Q: What does PBEsol on r2SCAN geometries give for vacancy-mediated Y diffusion in zirconium disilicide (No. 63) (substitutional on the Zr site, bound to V_Zr, lattice parameters c < a < b) (remark: not checked against measurements)?
A: The E_b(solute–vacancy), with E_b > 0 for attraction is -0.01 eV.

Q: What does r2SCAN+rVV10 give for one H2O molecule in amorphous MgAl2O4 (at one cell's bottleneck, centred 1.65 Å from the nearest atom of the undisturbed glass, closest contact H to O 1.27 Å, at the transition state) (remark: a learned potential made the glass; bonds of the glass change; for the intact gas, which may also react with the glass; the gas reacts beyond the saddle)?
A: The net Bader charge on the molecule is -0.18 e, the bond length (maximum over the molecule's bonds) is 1.094 angstrom, the largest atomic displacement u_max (glass atoms only) is 1.19 angstrom, the glass-network distortion energy ΔE_dist is 2.04 eV and the residual strain energy E_strain after removing the gas is 0.23 eV.

Task: estimate the r2SCAN-D4/SMD//B3LYP-D4 result for the OH⁻-induced splitting of the Si–N bond of the water-solvated silicon nitride cluster SiF₃-N(SiH₃)₂ (with 1 more explicit water and 1 M etchant, adduct-forming associative path) (remark: this method missed its lab check; the change with temperature is unreliable; with so few waters the barrier may be far off; ωB97M-V's Si-N barriers are far below those from measured etch rates).
Answer: base-10 logarithm of the per-bond Eyring rate in s⁻¹ at 80 °C and an etchant concentration of 1 mol L⁻¹ 0.7

Task: estimate the PBEsol on HSE06 geometries result for B on Ga's site next to Mn on Ga's site in wurtzite GaN (P63mc) (charge +1, spin 3/2, about C1 symmetry, nucleus: Ga with 4 N at 1.93 to 2.00 Å, 3.25 Å from the atom with the most spin) (remark: the isotropic part lacks core polarization).
Answer: ⁶⁹Ga isotropic hyperfine coupling 29.7 MHz and ⁶⁹Ga anisotropic hyperfine parameter b (A∥ = a + 2b) 1.97 MHz

Task: estimate the r²SCAN result for a Zn atom (bonded to 4 O; to 5 O without the defect; 3.29 Å from the defect) at an O vacancy (charge +2; the missing O was bonded to 1 In and 3 Zn; nearest metals Zn at 1.9 Å, Zn at 2.1 Å, In at 2.5 Å, Zn at 2.6 Å and Zn at 3.1 Å) in amorphous 2:1:3 indium-gallium-zinc oxide (remark: such values missed their lab check; a learned potential made the glass).
Answer: QCC C_Q for Zn-67 -25.0 MHz and EFG asymmetry parameter η 0.43

Task: estimate the r²SCAN result for interstitial C next to a vacancy of Cu in CuAl2 (I4/mcm) (remark: not checked against measurements).
Answer: ΔE_f relative to the most stable C site (Cu-rich limit set by E_f = 0 for a native defect) 0.93 eV, ΔE_f relative to the most stable C site (Al-rich limit set by E_f = 0 for a native defect) 0.04 eV and formation energy above that of the most favorable C site, for chemical potentials at the middle of their allowed range 0.49 eV

Q: What does binary-encounter-Bethe (BEB) theory on G0W0 levels//ωB97X-D3(BJ) give for gaseous PCl5 (name: phosphorus pentachloride) (remark: not checked against measurements)?
A: The electron ionization (EI) cross-section peak energy is 68 eV.

Task: estimate the r2SCAN+rVV10 result for gold (111) surface, bare before adsorption, with 10.3 × 10¹⁴ O atoms/cm² adsorbed (0.87 nm² slab cell) (remark: a rebuilt layer, which a real surface needn't reach).
Answer: n_bb,broken per simulation cell 34

Task: estimate the G0W0@ωB97X-D3(BJ)//ωB97X-D3(BJ) result for gaseous RhBr (name: rhodium monobromide) (remark: not checked against measurements).
Answer: E_B of occupied level 1 (numbered from the HOMO, degenerate levels grouped) 8.8 eV, E_B of occupied level 2 (numbered from the HOMO, degenerate levels grouped) 9.1 eV, E_B of occupied level 3 (numbered from the HOMO, degenerate levels grouped) 9.6 eV, E_B of occupied level 4 (numbered from the HOMO, degenerate levels grouped) 9.9 eV, E_B of occupied level 5 (numbered from the HOMO, degenerate levels grouped) 10.7 eV and E_B of occupied level 6 (numbered from the HOMO, degenerate levels grouped) 10.9 eV

Q: What does B2GP-PLYP-D3(BJ)//ωB97X-D3(BJ) give for the MoCl₅⁺ + hmds + 2 e⁻ channel of gas-phase electron-impact ionization of MoCl₅(hmds) (hmds: bis(trimethylsilyl)amido) (remark: not checked against measurements)?
A: The E_th (thermochemical, 0 K) is 11.04 eV.

Q: What does TASK give for V_O + H near the Al₂SiO₅/GaN(0001) interface (1.1 Å into amorphous Al₂SiO₅ from interface 2 (N face, (0001̄), of GaN)) (remark: one site in one model; the passivant doesn't stay bonded at the defect; includes a wider rearrangement of the stack; its depth differs with its charge; the same calculation in HSE06 missed its lab check)?
A: The energy of the +3/+1 transition level relative to the valence-band edge of GaN is 1.69 eV.

Task: estimate the LAK on r2SCAN geometries result for a Ga atom (bonded to 5 O; 3.75 Å from the defect) at interstitial H (charge +1; as a hydroxyl; nearest metals Ga at 2.3 Å, Zn at 2.3 Å, Ga at 2.4 Å, Ga at 2.5 Å and In at 2.8 Å) in amorphous 1:4:1 indium-gallium-zinc oxide (remark: such values missed their lab check; a learned potential made the glass).
Answer: ⁷¹Ga C_Q 13.4 MHz